First-principles data

We ran GW (G0W0 from r²SCAN) on ordered Hf0.875Ti0.125O2 (P1) and found that its calculated band-gap energy is 5.1 eV.